WK2O4 (space group C2/m, no. 12), +0.8% biaxial strain in the (001) plane
functional: PET-OMAD-S (machine-learned potential)
lowest optical phonon at the zone centre (negative if imaginary): 23.33 cm⁻¹

BaCaAl8 (space group Cmmm)
functional: MACE-MPA-0 (machine-learned potential)
lowest optical phonon at the zone centre (negative if imaginary): 78.07 cm⁻¹

cubic perovskite CdCsF3 (space group Pm-3m, no. 221), -1% biaxial strain in the (001) plane
functional: SevenNet-0 (machine-learned potential)
lowest optical phonon at the zone centre (negative if imaginary): 72.22 cm⁻¹

TiIrO4 (space group Pmmm)
functional: MACE-MPA-0 (machine-learned potential)
lowest optical phonon at the zone centre (negative if imaginary): -206.9 cm⁻¹

InY3N4 (space group I4/mmm, no. 139)
functional: DFT-r2SCAN
lowest optical phonon at the zone centre (negative if imaginary): 116.4 cm⁻¹

ordered ZnS0.5Se0.5 (space group Pmn21, no. 31)
functional: DFT-PBEsol
lowest optical phonon at the zone centre (negative if imaginary): 54.80 cm⁻¹

2H-CuYO2 (space group P63/mmc, no. 194)
functional: DFT-PBE
lowest optical phonon at the zone centre (negative if imaginary): 38.35 cm⁻¹
mean electronic relative permittivity: 4.869
long-wavelength refractive index (mean over directions): 2.207
birefringence (extraordinary less ordinary index): -0.123

Cd2Hg2SeTe3 (space group Pmm2)
functional: Stillinger-Weber (force field)
lowest optical phonon at the zone centre (negative if imaginary): 43.09 cm⁻¹

Zn2CdO3 (space group Imm2, no. 44), +1.5% biaxial strain in the (001) plane, other dimensions held
functional: PET-MAD-S 1.6 (machine-learned potential)
lowest optical phonon at the zone centre (negative if imaginary): 85.52 cm⁻¹

Sc4YN5 (space group I4/m, no. 87)
functional: PET-MAD-S 1.6 (machine-learned potential)
lowest optical phonon at the zone centre (negative if imaginary): 205.4 cm⁻¹

GaCaLiAs2 (space group P3m1, no. 156), -3.6% biaxial strain in the (0001) plane, other dimensions held
functional: PBE+D3
lowest optical phonon at the zone centre (negative if imaginary): 87.67 cm⁻¹

HfZrS4 (space group I-4m2)
functional: PET-OMat-S (machine-learned potential)
lowest optical phonon at the zone centre (negative if imaginary): 45.18 cm⁻¹